First-principles data

[r2SCAN] epsilon-Au₃In: formation energy from the elements = -0.14 eV/atom